Simulation summary

Calculations on CH2CH2I on PF3/Ir(111) at a precoverage of 2.9 PF3/nm² (in-plane cell area 1.03 nm²) with r²SCAN+rVV10//rev-vdW-DF2 (remark: the same calculation in rev-vdW-DF2 missed its lab check on clean surfaces) yield a formation energy relative to CH4(g), HI(g) and H2(g) of 0.48 eV and a shift in adsorption energy vs. the clean surface (positive if weaker) of 0.14 eV. Calculations on SiH2 adsorbed on Si-terminated Mo3Si(110) precovered with 5.9 O per nm² (1.35 nm² cell) with RPBE//rev-vdW-DF2 (remark: the same calculation in rev-vdW-DF2 missed its lab check on clean surfaces; the layer rearranges into a higher form than its reference, and a lower one may exist) yield an E_form using SiH4 gas and H2 gas as references of -0.40 eV and a shift in adsorption energy vs. the clean surface (positive if weaker) of 0.20 eV. Calculations on SiH3SiHSiH3 adsorbed on Si-terminated C54-TiSi2(111) precovered with 1.7 C6H6 per nm² (1.82 nm² cell) with r²SCAN+rVV10//rev-vdW-DF2 (remark: the same calculation in rev-vdW-DF2 missed its lab check on clean surfaces; an adsorbate has partly split) yield an E_form using SiH4 gas and H2 gas as references of -0.71 eV. Calculations on an interstitial H atom near the interface of SiO2 with GaN(1-100) (3.3 Å into the amorphous SiO2 from interface 1, bonded to 1 O at charge +1, bonded to 1 Si at charge -1, Fermi level at the VBM of GaN, against H2 molecules) with HSE06 hybrid DFT (remark: one site in one model; its depth differs with its charge; not checked against measurements) yield an E^f (q = +1) of -2.45 eV. Calculations on interstitial H near the interface of Al2SiO5 on GaN(0001) (1.8 Å into the GaN from interface 1, the Ga face, (0001), of GaN against Al2SiO5, bonded to 1 N at charge +1, bonded to 1 Ga at charge -1, Fermi level at the VBM of GaN, against H2 molecules) with r2SCAN meta-GGA (remark: one site in one model; its depth differs with its charge; not checked against measurements) yield an E^f (q = -1) of 3.51 eV. Calculations on an In vacancy close to the interface between Al2O3 and the cation-terminated (001) surface of In0.5Ga0.5As (9.3 Å into the In0.5Ga0.5As from interface 2, the lower cation-terminated (001) face of In0.5Ga0.5As against Al2O3, at a site bonded to 4 As, Fermi level at the VBM of In0.5Ga0.5As, against tetragonal In) with HISS (remark: one site in one model; the defect moves or rebonds away from this site; not converged with the cell's size; a hybrid's energy for a metal is a doubtful reference; not checked against measurements) yield an E^f (q = 0) of 4.38 eV. With HISS, we obtain for interstitial H near the interface of SiO2 on relaxed Si0.25Ge0.75(001) (8.7 Å into the Si0.25Ge0.75 from interface 1, bonded to 1 Ge + 1 Si at charge +1, bonded to 1 Si at charge -1, Fermi level at the VBM of Si0.25Ge0.75, against H2 molecules) (remark: one site in one model; its depth differs with its charge; not checked against measurements) an E^f (q = +1) of 1.01 eV and an E^f (q = -1) of 2.30 eV. With HSE06 hybrid DFT, we obtain for F_i defect in amorphous In-Ga-Zn oxide, cation ratio In:Ga:Zn = 1:4:1 (site where it relaxes to a fluoride ion in the -1 charge state, F coordinated to Ga (1.88 Å) and In (2.18 Å), Fermi level at the CBM, relative to ½F2) (remark: a learned potential made the glass; not checked against measurements; one site in one model) a defect formation energy E^f[X^q] for q = -1 of -3.85 eV. With RPBE//rev-vdW-DF2, we obtain for SiH3SiH2 adsorbed on Ru/Si-terminated CsCl-type RuSi(110) precovered with 2.1 tmm per nm² (0.97 nm² cell, tmm: trimethylenemethane) (remark: the same calculation in rev-vdW-DF2 missed its lab check on clean surfaces; a bond is so stretched that an adsorbate may be little more than its pieces) an E_form using SiH4 gas and H2 gas as references of -1.21 eV. With rev-vdW-DF2, we obtain for RuH adsorbed on RuAl(110) exposing both Al and Ru atoms (remark: this method missed its lab check) an E_f relative to Ru(s) and H2(g) of 1.26 eV. With HSE06 hybrid DFT, we obtain for Ga_Al near the Al2O3/GaN(0001) interface (0.9 Å into the amorphous Al2O3 from interface 2, the N face, (000-1), of GaN against Al2O3, at a site bonded to 1 N + 3 O, Fermi level at the VBM of GaN, against α-Ga and fcc Al) (remark: one site in one model; a hybrid's energy for a metal is a doubtful reference; not checked against measurements) an E^f (q = 0) of 2.53 eV. With r2SCAN meta-GGA, we obtain for interstitial O near the interface of SiO2 on 4H-SiC(11-20) (1.7 Å into the amorphous SiO2 from interface 1, bonded to 1 O + 1 Si at charge 0, bonded to 2 Si at charge -2, Fermi level at the VBM of 4H-SiC, against O2 molecules) (remark: one site in one model; its rebonding leaves an atom further out short of a bond; its depth differs with its charge; not checked against measurements) an E^f (q = -1) of 0.53 eV and an E^f (q = -2) of 1.98 eV. With HSE06 hybrid DFT, we obtain for interstitial Ga near the a-Al2O3/a-InGa3Zn2O8 interface (6.7 Å into the amorphous InGa3Zn2O8 from interface 1, bonded to 5 O at charge +3, Fermi level at the VBM of amorphous InGa3Zn2O8, against α-Ga) (remark: one site in one model; includes a wider rearrangement of the stack; the defect moves or rebonds away from this site; not converged with the cell's size; a hybrid's energy for a metal is a doubtful reference; not checked against measurements) an E^f (q = +3) of -8.40 eV. Calculations on the CH3O adsorbate on Rh(211) precovered with acetylacetonate (acac) at an areal density of 1.7 nm⁻² (1.78 nm² cell, acac: acetylacetonate) with RPBE//rev-vdW-DF2 (remark: the same calculation in rev-vdW-DF2 missed its lab check on clean surfaces) yield a formation energy relative to CH4(g), H2O(g) and H2(g) of 1.20 eV. With HISS, we obtain for O_i near the m-HfO2(001)/a-SiO2 interface (2.2 Å into the monoclinic HfO2 from interface 1, bonded to 2 Hf + 1 O at charge +2, bonded to 2 Hf + 1 Si at charge -2, Fermi level at the VBM of monoclinic HfO2, against O2 molecules) (remark: one site in one model; its depth differs with its charge; not checked against measurements) an E^f (q = +1) of -1.10 eV. Calculations on Ti(CH3NCH2)(N(CH3)2)3 adsorbed on the (0001) surface of Ti5Si3 terminated by both Si and Ti with optB88-vdW//rev-vdW-DF2 (remark: the same calculation in rev-vdW-DF2 missed its lab check; the program warned about an electronic state; some starts fell apart, so it may be short-lived) yield an energy of formation from Ti(s), CH4(g), NH3(g) and H2(g) of 2.39 eV. With r2SCAN meta-GGA, we obtain for a single O2 molecule in an interstitial position in amorphous 3:1 In-Ga oxide (at the edge of a void, where it stays an S = 1 O2 molecule at net charge 0, neither O attached to a metal, electron chemical potential at the CBM, O2 gas reservoir) (remark: a learned potential made the glass; not checked against measurements, and a related check on crystals missed; without dispersion; one site in one model) a defect formation energy E^f[X^q] for q = 0 of 1.19 eV, a defect formation energy E^f[X^q] for q = -1 of 0.99 eV and a defect formation energy E^f[X^q] for q = -2 of 0.87 eV. Calculations on F interstitial in amorphous In-Zn-O (In:Zn = 2:1) (site where it relaxes to a fluoride ion in the -1 charge state, d(F–Zn) = 2.07, 2.08, 2.24 Å, E_F = E_C, μ_F = ½E(F2)) with HISS (remark: a learned potential made the glass; not checked against measurements; one site in one model) yield a defect formation energy E^f[X^q] for q = -1 of -3.16 eV. With HISS, we obtain for interstitial O near the interface of amorphous ZrO2 on amorphous Al2O3 (1.2 Å into the amorphous Al2O3 from interface 2, bonded to 1 Al + 1 O + 1 Zr at charge 0, bonded to 2 Al + 1 Zr at charge -2, Fermi level at the VBM of amorphous ZrO2, against O2 molecules) (remark: one site in one model; the defect moves or rebonds away from this site; not converged with the cell's size; its depth differs with its charge; not checked against measurements) an E^f (q = -2) of 5.89 eV. With HSE06 hybrid DFT, we obtain for V_O near the interfaces of a ZrO2/SiO2 bilayer on Si(001) (4.7 Å into the amorphous ZrO2 from interface 3, the second interface of SiO2 with ZrO2, at a site bonded to 3 Zr, Fermi level at the VBM of Si, against O2 molecules) (remark: one site in one model; not checked against measurements) an E^f (q = +1) of 5.82 eV and an E^f (q = 0) of 6.34 eV. Calculations on a missing Ge atom close to the Al2O3/Ge(001) heterointerface (Al2O3 on the upper Ge(001) face, interface 1, 4.7 Å into the Ge, site with 4 Ge bonds, E_F = E_VBM(Ge), μ from Ge) with HISS (remark: one site in one model; not converged with the cell's size; not checked against measurements) yield an E^f (q = +1) of 3.72 eV, an E^f (q = 0) of 3.63 eV, an E^f (q = -1) of 3.85 eV, an E^f (q = -2) of 3.87 eV and an E^f (q = -3) of 4.58 eV. With r²SCAN+rVV10//rev-vdW-DF2, we obtain for SiHI2 adsorbed on the Br-precovered (6.5 nm⁻²), Si-terminated (112) surface of tetragonal MoSi2 (in-plane cell area 1.24 nm²) (remark: the same calculation in rev-vdW-DF2 missed its lab check on clean surfaces; the surface itself rearranges; the layer rearranges into a higher form than its reference, and a lower one may exist; the layer has a lower arrangement that the search missed) a formation energy relative to HI(g), SiH4(g) and H2(g) of -1.64 eV. With rev-vdW-DF2, we obtain for atomic N adsorbed on Mo(110) precovered with 2.3 (EtCp) per nm² (1.75 nm² cell) (remark: this method missed its lab check on clean surfaces) an E_form using NH3 gas and H2 gas as references of -0.92 eV. With HISS, we obtain for H at an interstitial site near the interface between (001)-oriented bixbyite In2O3 and an amorphous Al2O3 overlayer (2.1 Å into the bixbyite In2O3 from interface 1, bonded to 1 O at charge +1, bonded to 1 In at charge -1, Fermi level at the VBM of bixbyite In2O3, against H2 molecules) (remark: one site in one model; its depth differs with its charge; not checked against measurements) an E^f (q = +1) of -3.48 eV. With HISS, we obtain for a single silicon vacancy near the boundary between SiO2 and (110) Si0.75Ge0.25 epitaxially strained to Si (z = 0.8 Å into Si0.75Ge0.25 from interface 1, NN: 1 O + 3 Si, E_F = Si0.75Ge0.25 VBM, against Si) (remark: one site in one model; includes a wider rearrangement of the stack; not converged with the cell's size; not checked against measurements) an E^f (q = +2) of 2.66 eV. With rev-vdW-DF2, we obtain for CCO on η2-CuAl(001), Al/Cu termination, axes chosen so that b < c < a (remark: this method missed its lab check) a formation energy relative to CH4(g), H2O(g) and H2(g) of 3.14 eV. With HSE06 hybrid DFT, we obtain for O vacancy in the vicinity of the a-SiO2/a-ZrO2 interface (d = 4.0 Å into a-ZrO2 from interface 2, 3 Zr nearest neighbors, E_F − E_V(a-ZrO2) = 0, O2-molecule chemical potential) (remark: one site in one model; a nearby site is lower; a lower state of another sort isn't counted; a lower structure may be missing; not checked against measurements) an E^f (q = +2) of -0.50 eV. Calculations on H_ad on the Si-terminated tetragonal WSi2(112) slab already carrying Si adatoms at an areal density of 14.5 nm⁻² (in-plane cell area 1.24 nm²) with rev-vdW-DF2 (remark: this method missed its lab check on clean surfaces; the surface itself rearranges; the search may have missed a lower arrangement of the layer) yield an E_form (ref. H2(g)) of -0.70 eV and a shift in adsorption energy vs. the clean surface (positive if weaker) of -0.13 eV. Calculations on O interstitial near the o-Hf0.5Zr0.5O2(100)/a-Al2O3 interface (0.6 Å into the orthorhombic Hf0.5Zr0.5O2 from interface 1, bonded to 1 Al + 1 Hf + 1 O + 1 Zr at charge +2, bonded to 1 Al + 1 Hf + 1 Zr at charge -2, Fermi level at the VBM of orthorhombic Hf0.5Zr0.5O2, against O2 molecules) with r2SCAN meta-GGA (remark: one site in one model; not checked against measurements) yield an E^f (q = +1) of 0.63 eV and an E^f (q = 0) of 1.08 eV. With RPBE//rev-vdW-DF2, we obtain for SiH2I on Ni/Si-terminated NiSi(111) with 2.6 preadsorbed PF3 per nm² (in-plane cell area 1.16 nm²) (remark: the same calculation in rev-vdW-DF2 missed its lab check on clean surfaces) a formation energy relative to SiH4(g), HI(g) and H2(g) of -0.58 eV and a shift in adsorption energy vs. the clean surface (positive if weaker) of 0.59 eV. With DD-PBE0, we obtain for O interstitial in amorphous In-Zn-O (In:Zn = 1:3) (at a site where it rests at charge 0 as a peroxide ion, with O bonded to Zn at 2.01 Å, Zn at 2.09 Å, In at 2.21 Å, and O bonded to Zn at 1.97 Å, In at 2.15 Å, Fermi level at the conduction band minimum, against ½O2) (remark: a learned potential made the glass; not checked against measurements, and a related check on crystals missed; one site in one model) a defect formation energy E^f[X^q] for q = 0 of 0.73 eV and a defect formation energy E^f[X^q] for q = -2 of -0.80 eV. With optB88-vdW//rev-vdW-DF2, we obtain for atomic Si adsorbed on Si-terminated NbSi2(10-12) precovered with 3.9 N per nm² (in-plane cell area 1.53 nm²) (remark: the same calculation in rev-vdW-DF2 missed its lab check on clean surfaces; the surface itself rearranges; the layer rearranges into a lower form than its reference; the search may have missed a lower arrangement of the layer) an E_form using SiH4 gas and H2 gas as references of 0.21 eV and a shift in adsorption energy vs. the clean surface (positive if weaker) of 0.46 eV.